DFT results

According to optB88-vdW//r2SCAN+rVV10, the reaction F* + Hf(MeCp)2Me(OMe) → Me* + Hf(MeCp)2F(OMe) (Hf(MeCp)2Me(OMe) = methoxo(methyl)bis(methylcyclopentadienyl)hafnium) on amorphous SiO2 surface with 4.1 F atoms per nm² (1.45 nm² periodic slab model) (remark: not checked against measurements; one patch of a glass that a learned potential made; the slab has a lower form) has a reaction energy (from the separated reactants to the adsorbed products) of -1.76 eV, a reaction energy (from the separated reactants to the separated products) of -0.81 eV and a desorption energy of the gaseous product of 0.94 eV.
At the transition-state theory on optB88-vdW//r2SCAN+rVV10 level, H2 adsorbed on a full inhibitor layer of diethyl sulfide (bound by Et2S → C2H5S* + C2H5*; 2.7 per nm²) on bare W(110) (1.48 nm² cell) (remark: r2SCAN+rVV10 missed its lab check on layers' densities and losses; the reference surface relaxed to a lower form) shows a log10 of the rate constant of molecular desorption in s⁻¹ (150 °C) of 11.1, a log10 of the rate constant of molecular desorption in s⁻¹ (250 °C) of 11.0, a log10 of the rate constant of molecular desorption in s⁻¹ (350 °C) of 11.0 and a log10 of the rate constant of molecular desorption in s⁻¹ (450 °C) of 10.9.